First-principles data

1. orthorhombic ordered Mg0.8Zn0.2O [Immm], -3% (010) biaxial strain: r2SCAN meta-GGA lattice constant a 2.890 Å, lattice constant b 4.308 Å, lattice constant c 14.45 Å, density 4.478 g/cm³, mean distance to the nearest neighbour 2.037 Å, shortest distance from O to its first shell of neighbours 2.025 Å
2. rhombohedral La2AsTe [R-3m], -0.5% (11-20) biaxial strain: DFT (PBEsol) volume 30.3 Å³/atom